Simulation summary

| formula | symmetry | theory | result |
|---|---|---|---|
| tetragonal Tl3Cu2Br6 | No. 139 | r²SCAN | bulk modulus 27 GPa |
| triclinic RuZn16Sn15As24N8 | No. 1 | r²SCAN | bulk modulus 76 GPa |
| rhombohedral Mg3Ga2S6 | No. 166 | G0W0 from r²SCAN (with r²SCAN's spin-orbit coupling added) | calculated spin-orbit-corrected G0W0 minimum direct gap 3.01 eV; calculated difference between the direct and fundamental band gaps (G0W0+SOC) 0.00 eV |
| λ-LaBO3 | - | r²SCAN | shear modulus 52 GPa; Young's modulus 135 GPa |